With LAK on r2SCAN geometries, we obtain for an O atom (bonded to 2 Ga and 1 Zn; 3.61 Å from the defect) at an O vacancy (charge 0; the missing O was bonded to 2 In and 1 Ga; nearest metals In at 1.7 Å, In at 2.1 Å, Ga at 2.4 Å, Ga at 3.1 Å and Ga at 3.4 Å) in amorphous phase of InGaZnO₄ (270 K/ps quench) (remark: such values missed their lab check; a learned potential made the glass; the structure isn't a minimum in HSE06) a ¹⁷O quadrupole coupling constant (C_Q) of 4.94 MHz.